Al2NP (R3m), (11-20) facet, 5.2 Å thick film
functional: DFT (PBE)
surface formation energy: 0.76 J m⁻²

Nb3Ga2 (P4/mbm), Vac(Nb)^{0} (4-fold site), in the gallium-rich limit, using a cell of 30 atoms
functional: DFT (PBEsol)
defect formation energy: 3.04 eV